Computed values

According to HSE06+D3, ordered W₀.₅Mo₀.₅Se₂ (No. 160) has a magnetic moment per atom of 0.00 μB/atom.
At the r²SCAN+rVV10 level, P₂S (No. 20) shows a theoretical density of 2.17 g cm⁻³, a decomposition energy ΔE_d (compound minus competing phases) of 122 meV atom⁻¹ and a cohesive energy (E_coh) of 3.39 eV atom⁻¹.
According to r²SCAN, MgSc₂O₄ (No. 227) has a formation energy from the elements of -3.56 eV atom⁻¹.
At the r²SCAN level, LuNi (Pnma) shows a cell volume per atom of 18.4 Å³/atom.